Simulation summary

La1 Rh1 Zn1 [No. 62]; r2SCAN meta-GGA; bulk modulus B_0: 87 GPa